We ran r²SCAN on a Ga atom (bonded to 4 O; 3.60 Å from the defect) at an O vacancy holding one H (charge -1; as H on metal; the missing O was bonded to 1 In and 2 Ga; nearest metals Ga at 1.6 Å, In at 1.6 Å, Ga at 2.2 Å, In at 3.1 Å and Ga at 3.6 Å) in melt-quenched amorphous InGaZnO4 (quench rate 3 K/ps) (remark: such values missed their lab check; a learned potential made the glass; metals trap two of the electrons, and in HSE06 such forms are almost never as stable as charge +1) and found that its quadrupole interaction constant C_Q of the ⁷¹Ga nucleus is 10.7 MHz and its quadrupolar asymmetry is 0.64.